Q: What does DFT-HSE06 give for YO(NO3) (space group Pcca)?
A: The calculated E$_{gap}$ is 4.5 eV.

Task: estimate the DFT-r2SCAN result for Mg$_{3}$Rh$_{2}$Ag$_{3}$ (space group No. 189).
Answer: calculated E$_{gap}$ 0.0 eV

Q: What does DFT-HSE06 give for C$_{16}$H$_{22}$CuN$_{4}$O$_{10}$ (space group No. 2)?
A: The calculated E$_{gap}$ is 3.9 eV.

Q: What does DFT-HSE06 give for C16H12O2 (space group P21)?
A: The calculated E$_{gap}$ is 3.4 eV.

Q: What does r2SCAN+rVV10 give for Sr2GeTe4 (space group P21/m)?
A: The calculated E$_{gap}$ is 0.5 eV.

Task: estimate the DFT-r2SCAN result for Y$_{3}$RuGa$_{3}$Sn$_{2}$ (space group No. 189).
Answer: calculated E$_{gap}$ 0.0 eV

Task: estimate the DFT-HSE06 result for LaPaSe$_{4}$ (space group No. 123).
Answer: calculated E$_{gap}$ 0.8 eV

Task: estimate the DFT-HSE06 result for La$_{2}$PdPtSb$_{2}$ (space group No. 156).
Answer: calculated E$_{gap}$ 0.0 eV